First-principles data

[optB86b-vdW] Al₂Co in P4/mmm, tetragonal: density of states N(E) averaged over approximately EF ± 0.4 eV = 0.454 states/eV per atom, highest Gamma-point phonon wavenumber of the calculated cell = 412.8 cm⁻¹
[PET-OMat-S (machine-learned potential)] Zr₃MoN₄ in Cmmm, orthorhombic: frequency of the lowest Γ-point optical mode (negative values denote imaginary frequencies) = -74.71 cm⁻¹
[DFT (PBEsol)] Zr₃HfO₈ in R-3m, rhombohedral, at 10 GPa: cell volume per atom = 10.4 Å³ per atom
[DFT (PBE)] ScCu₂GaO₄ in P2/m, monoclinic, on the lattice of ScCu2InO4 (remark: doubtful): static εr = 19.6
[DFT (PBE)] TaNbN₂ in Imm2, orthorhombic (remark: doubtful): density of states N(E) averaged over approximately EF ± 0.2 eV = 0.063 states/eV per atom
[PBE+U] Sr₃FeSi₅O₁₄ in P1, triclinic: formation energy per atom = -3.20 eV per atom
[MACE-MPA-0 (machine-learned potential)] ZrNb₃O₈ in C222, orthorhombic: cell volume per atom = 13.3 Å³ per atom
[rVV10] MoSn4S10 in P-3m1, at 2 GPa: volume strain εV = -4.852 %
[SevenNet-l3i5 (machine-learned potential)] LaLuAl₂O₆ in I-42m, tetragonal, +2% biaxial strain in the (001) plane: strain energy Es = 7.104 meV/atom, average in-plane stress (tensile positive) = 5.224 GPa
[GFN1-xTB (tight binding)] In₅P₄As in R3m, rhombohedral: single-crystal elastic constant C44 = 19.16 GPa
[PBE0@PBE] LiSbS2 in R-3m, +1% uniaxial strain along [11-20]: calculated energy band gap = 1.97 eV
[PET-OMAD-S (machine-learned potential)] PtNiGeSi in P2₁/m, monoclinic, -2.25% biaxial strain in the (100) plane: cell volume per atom = 13.8 Å³ per atom
[DFT (PBE)] Ti₂N₂O in Cmc2₁, orthorhombic, +1.5% biaxial strain in the (010) plane (remark: doubtful): orientationally averaged effective hole mass (harmonic average) = 1.813 m_0
[DFT (PBEsol)] LaAlSe₃ in I-4m2, tetragonal (remark: doubtful: the cell is unstable against strain in DFT): single-crystal elastic constant C11 = 110.0 GPa, single-crystal elastic constant C12 = 47.63 GPa, single-crystal elastic constant C13 = 28.06 GPa, single-crystal elastic constant C33 = 111.9 GPa, single-crystal elastic constant C44 = -11.60 GPa
[MACE-MPA-0 (machine-learned potential)] Sn₃Pb₂Si in P3m1, trigonal: VRH shear modulus G = 10.61 GPa, E_VRH = 28.99 GPa, single-crystal elastic constant C11 = 52.24 GPa, single-crystal elastic constant C12 = 29.12 GPa, single-crystal elastic constant C13 = 26.83 GPa, single-crystal elastic constant C33 = 54.51 GPa
[r2SCAN meta-GGA] GaInNSb in P3m1, trigonal: density of states N(E) averaged over approximately EF ± 0.4 eV = 0.248 states/eV per atom
[CHGNet 0.3.0 (machine-learned potential)] MgHgW₂O₈ in P2, monoclinic: frequency of the lowest Γ-point optical mode (negative values denote imaginary frequencies) = 44.53 cm⁻¹
[rev-vdW-DF2] InGaSbCl in P3m1, trigonal: cell volume per atom = 30.0 Å³ per atom
[DFT-LDA] SnReSe₄ in P3m1, trigonal, at 0.5 GPa: calculated energy band gap = 0.00 eV
[GW (G0W0 from PBE)] rock-salt CsCl in Fm-3m, +2% uniaxial strain along [110], other dimensions held: calculated direct band gap = 7.555 eV [measured: unstrained CsCl (CsCl type, Pm-3m): band gap = 8.3 eV (mostly low-temperature values)]
[HSE06 hybrid DFT] ScH₂F in P4/mmm, tetragonal, on the lattice of InH2F: calculated direct band gap = 3.684 eV
[DFT (PBEsol)] TaNbSi₂C₄ in P3m1, trigonal, P3m1 order with 30% unlike pairs: calculated energy band gap = 0.00 eV
[DFT (PBE)] CdZnO₂ in P4/mmm, tetragonal: cell volume per atom = 12.1 Å³ per atom
[PET-MAD-S 1.6 (machine-learned potential)] Pt3Zn3Sn2 in Pmm2: formation energy per atom = -0.30 eV per atom